{"formula": "Bi4Co3F6O6", "sg": "P1, no. 1", "xc": "PBE+U", "magnetization M [μB per atom]": 0.2}
{"formula": "MoNbO5", "sg": "Amm2, no. 38", "case": "on the lattice of VMoO5", "xc": "PBE", "magnetization M [μB per atom]": 0.1}
{"formula": "SmLaSb2Te2", "sg": "P4mm", "xc": "PBEsol", "magnetization M [μB per atom]": 0.9}
{"formula": "BaLaO6RuSr", "sg": "R3, no. 146", "case": "-3% biaxial strain in the (0001) plane", "xc": "HSE06@PBE", "magnetization M [μB per atom]": 0.3}
{"formula": "FeNiSSe", "sg": "Pmm2, no. 25", "case": "-1% biaxial strain in the (001) plane", "xc": "rev-vdW-DF2", "magnetization M [μB per atom]": 0.0}
{"formula": "Al4CoNi3", "sg": "Im-3m, no. 229", "case": "+1% biaxial strain in the (001) plane", "xc": "LDA", "magnetization M [μB per atom]": 0.1}
{"formula": "MgCoO2", "sg": "Pmc21", "case": "-2.25% biaxial strain in the (001) plane", "xc": "r²SCAN0", "magnetization M [μB per atom]": 0.0}
{"formula": "Br4CoNi", "case": "ultrathin sheet, +0.75% biaxial strain in its plane", "xc": "WC", "magnetization M [μB per atom]": 0.8}
{"formula": "Bi2FeMnO6", "sg": "R3, no. 146", "xc": "LDA", "magnetization M [μB per atom]": 0.7}
{"formula": "KMn2O3Rb", "sg": "R-3m, no. 166", "xc": "vdW-DF-C09", "remark": "not the ground state", "magnetization M [μB per atom]": 1.1}
{"formula": "Ba2Fe4O11Y2", "sg": "Cmmm, no. 65", "xc": "r²SCAN", "magnetization M [μB per atom]": 0.0}
{"formula": "BaBiNiO4", "sg": "Pnma, no. 62", "xc": "PBE+U", "magnetization M [μB per atom]": 0.0}
{"formula": "Al5Cu2IrRu", "sg": "Pmm2, no. 25", "xc": "r²SCAN", "magnetization M [μB per atom]": 0.2}
{"formula": "FeMnPt6", "sg": "P4/mmm, no. 123", "xc": "PBEsol", "magnetization M [μB per atom]": 1.1}
{"formula": "C2CrHf", "sg": "R-3m, no. 166", "xc": "LDA", "magnetization M [μB per atom]": 0.0}
{"formula": "AuCrO2", "sg": "R-3m, no. 166", "xc": "PBE0", "remark": "not the ground state", "magnetization M [μB per atom]": 0.8}